DFT results

crystal	system	theory	remark	result
V_O defect in the interface region of a-HfO$_2$ on a-InGa$_3$Zn$_2$O$_8$	z = 0.7 Å into a-InGa$_3$Zn$_2$O$_8$ (z = 0 at interface 2), bonding neighbors: 1 Ga, 1 Hf, 1 Zn	DFT-r2SCAN	one site in one model; one charge is only metastable; the glass itself may hold the carrier; not converged with the cell's size; a lower structure may be missing; the same calculation in HSE06 missed its lab check	(+2/0) charge transition level above the a-InGa$_3$Zn$_2$O$_8$ VBM 2.31 eV
V_O–H complex near the a-Al$_2$O$_3$/a-InGa$_3$Zn$_2$O$_8$ interface	at a depth of 0.7 Å in amorphous Al$_2$O$_3$ from interface 1	HISS	one site in one model; one charge is only metastable; the passivant doesn't stay bonded at the defect; includes a wider rearrangement of the stack; the same calculation in HSE06 missed its lab check	(+3/+1) charge transition level above the a-InGa$_3$Zn$_2$O$_8$ VBM 3.94 eV